DFT results

[transition-state theory on r²SCAN-D4//PBE0-D3(BJ)] the gas-phase reaction TeHMe → Te + CH4 (remark: not checked against measurements; the products need a change of spin): log10(k∞/s⁻¹) at 200 °C = -5.0, log10(k∞/s⁻¹) at 300 °C = -1.8, log10(k∞/s⁻¹) at 400 °C = 0.4
[RPBE//rev-vdW-DF2] CH2CHCHC* -> CHCHCHC* + H* on γ-TiAl(110) with Al termination (remark: not checked against measurements): ΔE of reaction with adsorbates at infinite separation = -0.33 eV